Simulation summary

HSE06-D3(BJ)//r2SCAN+rVV10 run on F/Si(100)-(2×1) with F-Si-Si-F dimers, etch step F2(g) → F (on a further Si and a further Si) + F (on the site's neighbour Si), with the surface's Si-Si parted (the first reaction of F2 near the Si-Si dimer bond of (*Si)2(*SiF)SiF; biaxially strained by -2%), 1.14 nm² surface cell (remark: not checked against measurements) finished: adsorption energy before reaction (negative if bound) = -0.04 eV, reaction energy (from the separated reactants to the product) = -6.38 eV